Computed values

Crystal  Space group  Case  Method  Remark  Result
monoclinic NiP₂  #15  +3% biaxial strain parallel to (010), zero out-of-plane strain  GAM  -  ΔE vs. the undeformed cell 19.76 meV atom⁻¹; ⟨σ_∥⟩ (tension positive) 6.848 GPa
LaPd₂SbAs  #63  -  r2SCAN meta-GGA  -  formation energy per atom -0.95 eV per atom
ScHfAu₂  #225  -  r2SCAN meta-GGA  -  formation energy per atom -0.64 eV per atom
MoNi₂Al  #123  shear strain of +3% between the [110] and [001] directions  PET-OMat-S (machine-learned potential)  -  ΔE vs. the undeformed cell 5.050 meV atom⁻¹; shear stress component 4.282 GPa
ordered PbGe₀.₂₅Sn₀.₇₅  #35  uniaxial [001] strain of +2.4%  DFT-LDA  -  atomic volume 35.7 Å³ per atom
Ni₂PdO₄  #65  -  SevenNet-0 (machine-learned potential)  not the ground state  G_VRH 41.13 GPa; Young's modulus E in the Hill approximation 113.2 GPa; maximum zone-centre phonon frequency ω_max of the modelled cell 524.0 1/cm; ν (Hill average) 0.376; longitudinal wave speed c_L in a polycrystal 5.764 km/s; aggregate shear-wave velocity V_S 2.573 km/s
NaAgF₆  #148  -  M05-2X  -  computed band gap 7.27 eV
CdSb₂  #98  (110) in-plane biaxial strain of -1.5%  DFT (PBEsol)  -  lowest zone-center optical phonon frequency (negative if imaginary) 29.79 1/cm
K2NaInI4  P2/m  +1.5% uniaxial strain along [010], other dimensions held  HISS+SOC  -  computed minimum direct energy gap 3.670 eV
BaSrC₂O₆  #6  -  r2SCAN meta-GGA  -  computed band gap 5.11 eV
Ni5PdCu2  I4/mmm  -  EAM (force field)  -  lowest zone-center optical phonon frequency (negative if imaginary) 102.7 1/cm
stannite Cu₂CdGeS₄  -  -  PET-MAD-S 1.6 (machine-learned potential)  -  lowest zone-center optical phonon frequency (negative if imaginary) 59.00 1/cm
BiInSb₂Se₆  #8  -  DFT-LDA  doubtful: the gap is so narrow that the bands may be inverted  hole conductivity effective mass (directional harmonic mean) 0.146 m_0
La₂YInN  #123  -  r2SCAN meta-GGA  -  density of states within about 0.4 eV of the Fermi energy 0.466 states/eV per atom; G_VRH 49.90 GPa; Young's modulus E in the Hill approximation 122.7 GPa; maximum zone-centre phonon frequency ω_max of the modelled cell 326.1 1/cm; ν (Hill average) 0.230; longitudinal wave speed c_L in a polycrystal 4.704 km/s
Y₃AuZn₂  #123  -  r2SCAN+SOC  -  density of states within about 0.2 eV of the Fermi energy 0.673 states/eV per atom
CaAsO₂Cl  #11  -  SevenNet-0 (machine-learned potential)  -  lowest zone-center optical phonon frequency (negative if imaginary) -208.8 1/cm